Simulation summary

Compound	Space group	Case	Functional	Remark	Surface energy [J/m2]
Pt<sub>2</sub>Rh	I4<sub>1</sub>/amd	(001) facet, 5.8 Å film	HSE06	doubtful: it includes the strain energy of another functional's geometry	2.4
ordered Mg<sub>2.5</sub>Zn<sub>0.5</sub>Ag<sub>2</sub>	P4/mmm	(101) facet, 9.8 Å film	r2SCAN+rVV10	-	1.3
rubidium hexabromotellurate(IV)	I4/m	(101) facet, 6.2 Å film	HSEsol	doubtful: it includes the strain energy of another functional's geometry	0.0
Hf2CSb	R-3m	(11-20) surface, 10.1 Å film	r2SCAN+rVV10	-	2.0
Sc6In2O	Fm-3m	(111) surface, 5.1 Å film	r2SCAN	-	1.3
Fe<sub>4</sub>HfGe<sub>2</sub>	P4<sub>2</sub>/mnm	(100) facet, 6.9 Å film	r2SCAN	-	1.8
Mn2B	Fddd	(010) surface, 7.1 Å film	PET-OMat-S (machine-learned potential)	-	2.9
TiRh5	Cmmm	(100) surface, 3.8 Å film	PET-OMAD-S (machine-learned potential)	-	2.5
HgNaPS<sub>4</sub>	I-4	(100) facet, 6.3 Å film	HSE06	doubtful: it includes the strain energy of another functional's geometry	0.1
TaWVC<sub>3</sub>	P3m1	(11-20) facet, 6.1 Å film	SG4	doubtful: it includes the strain energy of another functional's geometry	3.2
InCuAgAu<sub>2</sub>	R3m	(11-20) facet, 5.9 Å film	PBEsol	-	0.9
ordered HgS<sub>0.4</sub>Te<sub>0.6</sub>	I-4m2	(100) facet, 8.9 Å film	PET-OMAD-S+D3(BJ) (machine-learned potential)	doubtful: the cells may differ in a second way, such as a distortion that only some of them made, so their differences needn't come from the stated change	0.4